ordered Hf0.5Zr0.5B2 [P6/mmm], -2% equibiaxial strain in (10-10) by PBEsol -> electronic density of states near the Fermi level (within about 0.2 eV) 0.100 states/eV per atom, strain-induced change in total energy 16.66 meV atom⁻¹, average in-plane stress (tensile positive) -13.81 GPa
Ir3Ni2 [I4/mmm] by r²SCAN -> electronic density of states near the Fermi level (within about 0.2 eV) 1.173 states/eV per atom
HfPtNi4 [F-43m] by rSCAN -> electronic density of states near the Fermi level (within about 0.2 eV) 0.906 states/eV per atom
blue gold (AuIn2), ε_[111] = -1.5%, uniaxial by HSE06 -> electronic density of states near the Fermi level (within about 0.2 eV) 0.304 states/eV per atom, avg. Fermi velocity vF 13.62 10⁵ m/s
SnMoSe3Te [Pm] by SOGGA11 -> electronic density of states near the Fermi level (within about 0.2 eV) 0.537 states/eV per atom
Ru8Si [I4/mmm], -2.4% uniaxial strain along [110] by r²SCAN -> electronic density of states near the Fermi level (within about 0.2 eV) 0.882 states/eV per atom, strain-induced change in total energy 7.756 meV atom⁻¹, uniaxial stress (+ tensile, − compressive) -7.641 GPa
ordered BaGa0.5Al0.5 [R3m] by r²SCAN+D3(BJ) (remark: doubtful) -> electronic density of states near the Fermi level (within about 0.2 eV) 0.465 states/eV per atom, avg. Fermi velocity vF 2.603 10⁵ m/s
ordered CdPbSb1.5P0.5 [C2] by WC -> electronic density of states near the Fermi level (within about 0.2 eV) 0.112 states/eV per atom
Pd3Au4 [Immm] by r²SCAN -> electronic density of states near the Fermi level (within about 0.2 eV) 0.401 states/eV per atom
HfTaSe4 [P-3m1], at the lattice parameters of TaPtSe4 by r²SCAN -> electronic density of states near the Fermi level (within about 0.2 eV) 0.396 states/eV per atom
SnTi2Te3Se3 [P3m1] by LDA -> electronic density of states near the Fermi level (within about 0.2 eV) 0.458 states/eV per atom
AlB2-type ZrB2, ε_[1-100] = -2%, uniaxial by SOGGA -> electronic density of states near the Fermi level (within about 0.2 eV) 0.102 states/eV per atom, strain-induced change in total energy 7.335 meV atom⁻¹, uniaxial stress (+ tensile, − compressive) -11.78 GPa
CrNi5C2N2 [Cm] by r²SCAN -> electronic density of states near the Fermi level (within about 0.2 eV) 0.545 states/eV per atom
TiBrI2 [Ama2], ε_[010] = +2%, uniaxial by LDA (remark: doubtful: the k-mesh, or the interpolation on it, may be too coarse) -> electronic density of states near the Fermi level (within about 0.2 eV) 1.159 states/eV per atom, spin polarisation in the vicinity of the Fermi level 83.36 %, maximum spin magnetic moment on a single atom 0.525 μB
TaSi [Cmmm] by LAK -> electronic density of states near the Fermi level (within about 0.2 eV) 0.377 states/eV per atom, avg. Fermi velocity vF 8.872 10⁵ m/s
UMo4C4 [I4/m] by PBEsol -> electronic density of states near the Fermi level (within about 0.2 eV) 0.787 states/eV per atom, modulus of rigidity (Hill average) 129.6 GPa, E_VRH 331.0 GPa, elastic stiffness coefficient c11 449.2 GPa, elastic stiffness coefficient c12 177.9 GPa, elastic stiffness coefficient c13 141.6 GPa
MnAl [P4/mmm], ε = -2.25% along [001], all other strain components zero by PBEsol+SOC -> electronic density of states near the Fermi level (within about 0.2 eV) 0.548 states/eV per atom, maximum spin magnetic moment on a single atom 2.211 μB, largest magnitude of the atomic orbital moment μL 0.030 μB; vs experiment: unstrained MnAl (τ, P4/mmm): ordered moment = 1.94 μB (for Mn)
ScNbP2 [P4/mmm] by HSE06 -> electronic density of states near the Fermi level (within about 0.2 eV) 0.399 states/eV per atom, avg. Fermi velocity vF 8.324 10⁵ m/s
Cu5Ge [R32], -0.75% uniaxial strain along [11-20] by vdW-DF3-opt2 -> electronic density of states near the Fermi level (within about 0.2 eV) 0.274 states/eV per atom
Heusler LuNi2Sn [Fm-3m] by r²SCAN -> electronic density of states near the Fermi level (within about 0.2 eV) 0.609 states/eV per atom, avg. Fermi velocity vF 4.058 10⁵ m/s, modulus of rigidity (Hill average) 47.14 GPa, E_VRH 126.4 GPa, elastic stiffness coefficient c11 186.1 GPa, elastic stiffness coefficient c12 105.3 GPa
CoGaAl2 [Cmcm] by LDA -> electronic density of states near the Fermi level (within about 0.2 eV) 0.387 states/eV per atom
Sc4LiZnGa2 [P4/mmm] by r²SCAN -> electronic density of states near the Fermi level (within about 0.2 eV) 0.613 states/eV per atom
IrRhSi2 [P2_1/m] by PBEsol (remark: doubtful: the average over energy may be far from the value at the Fermi level itself, and can even change the other way) -> electronic density of states near the Fermi level (within about 0.2 eV) 0.335 states/eV per atom
FeCoNi3 [Imm2] by HSE06 -> electronic density of states near the Fermi level (within about 0.2 eV) 0.346 states/eV per atom, spin polarisation in the vicinity of the Fermi level -39.78 %, maximum spin magnetic moment on a single atom 3.263 μB